Computed values

optB88-vdW//r2SCAN+rVV10 predicts that bis(acetylacetonato)dioxomolybdenum adsorbed on a full inhibitor layer of bis(dimethylamino)dimethylsilane (bound by SiMe2(NMe2)2 → SiC4H12N* + C2H6N*; 1.3 per nm²), less one molecule per cell, on bare W(110) (1.48 nm² cell) (remark: not checked against measurements) has a molecular adsorption energy (negative if bound) of -5.30 eV. ωB97M-V//r2SCAN+rVV10 predicts that H2O adsorbed on a full inhibitor layer of pivalic acid (bound by tBuCOOH + OH* → C5H9O2* + H2O; 3.3 per nm²) on amorphous HfO2 with 6.7 OH per nm² (1.19 nm² cell) (remark: r2SCAN+rVV10 missed its lab check on layers' densities and losses; includes a rearrangement of the surface; one patch of a glass that a learned potential made) has a molecular adsorption energy (negative if bound) of -0.93 eV. r2SCAN+rVV10 predicts that tricarbonyl(cycloheptatriene)molybdenum adsorbed on a full inhibitor layer of 3-hexyne (bound by hexyne → C6H9* + ½ H2; 2.8 per nm²) on bare TiN(100) (1.78 nm² cell) (remark: not checked against measurements) has a molecular adsorption energy (negative if bound) of -0.68 eV. r2SCAN+rVV10 gives MoCl5 adsorbed on clean Cu(100) surface (in-plane cell area 1.01 nm²) a molecular adsorption energy (negative if bound) of -4.44 eV. r2SCAN+rVV10 gives tetrakis(dimethylamido)hafnium adsorbed on a full inhibitor layer of acetic acid (bound by AcOH + OH* → C2H3O2* + H2O; 5.6 per nm²), less one molecule per cell, on Cu2O(100) with a bridging OH density of 5.6 nm⁻², as a model of the native oxide on Cu (in-plane cell area 1.43 nm²) (remark: not checked against measurements) a molecular adsorption energy (negative if bound) of -0.96 eV. r2SCAN+rVV10 gives bis(ethylcyclopentadienyl)ruthenium adsorbed on a full inhibitor layer of (diethylamino)trimethylsilane (bound by SiMe3(NEt2) → SiC7H18N* + ½ H2; 1.9 per nm²) on clean Ru(0001) surface (in-plane cell area 1.57 nm²) (remark: not checked against measurements) a molecular adsorption energy (negative if bound) of -0.66 eV. optB88-vdW//r2SCAN+rVV10 gives (benzene)(1,3-cyclohexadiene)ruthenium adsorbed on bare cubic TaN(100), distorted (1.54 nm² cell) (remark: not checked against measurements; a structure isn't fully relaxed; crowded by its periodic images; its electronic state is in doubt; the adsorbed molecule has a nearly broken bond; the ideal slab's distortion is peculiar to this cell) a molecular adsorption energy (negative if bound) of -2.93 eV. rev-vdW-DF2//r2SCAN+rVV10 predicts that tricarbonyl(trimethylenemethane)ruthenium adsorbed on (0001) surface of β-Si3N4 bearing 6.0 Si-H bonds and 6.0 NH groups per square nanometer (in-plane cell area 1.50 nm²) (remark: not checked against measurements) has a molecular adsorption energy (negative if bound) of -0.46 eV.